Simulation summary

When Ta2WVS8 [Imm2] is calculated with r2SCAN+D3(BJ), the density of states within about 0.4 eV of the Fermi level is 0.515 states/eV per atom.
We ran RPA@r2SCAN on TiRu2MoN4 [P3m1] and found that its energy of formation is -0.07 eV/atom.
We ran vdW-DF-C09 on BaMg2Au2 [I4/mmm] and found that its energy of formation is -0.62 eV/atom.
When CaFe2C2 [I4/mmm] (at 6 GPa) is calculated with GGA-PBEsol, the volume is 11.1 Å³/atom.